Calculated properties

PBEsol run on (001) V7Mo2 surface [C2/m], 8.5 Å film finished: surface energy = 3.04 J/m2
BEEF-vdW run on (10-10) Mg4AuZn3 surface [R-3m], 4.0 Å film (remark: doubtful: it includes the strain energy of another functional's geometry) finished: surface energy = 0.85 J/m2
PET-MAD-S 1.6 (machine-learned potential) run on (101) W3B2 surface [P4/mbm], 7.0 Å film finished: surface energy = 3.51 J/m2
PBEsol run on (110) MnRh2Al3 surface [P4/mmm], 8.3 Å film finished: surface energy = 2.07 J/m2
HSE06 run on (101) Zr4CuAs surface [P4/mcc], 4.1 Å film (remark: doubtful: it includes the strain energy of another functional's geometry) finished: surface energy = 1.64 J/m2
BLYP run on (010) K2N2F surface [C2/m], 7.6 Å film finished: surface energy = 0.29 J/m2
N12 run on (010) Cu2CdGeSeTe3 surface [Cm], 12.8 Å film (remark: doubtful: it includes the strain energy of another functional's geometry) finished: surface energy = 0.37 J/m2
LAK run on SnS (stannous sulfide) [I4/m], (100)-oriented surface, 11.1 Å film (remark: doubtful: it includes the strain energy of another functional's geometry) finished: surface energy = 0.09 J/m2